Simulation summary

Formula; Symmetry; System; Method; Result
Nb5Re; P4/mmm; -; MACE-MPA-0 (machine-learned potential); volume 17.6 A^3/atom
Y-Hf-In compound Y2HfIn3; P4/mmm; same cell size and shape as Sc2HfIn3; HSE06; density of states within about 0.2 eV of the Fermi energy 0.630 states/eV per atom